First-principles data

Cd2InSbS4Br2 in Cm | PBE (remark: doubtful: the cell and its end members may not have kept one structure) | ΔH_mix relative to CdSbS2Br (C2/m) and CdInS2Br (C2/m) 17.53 meV atom⁻¹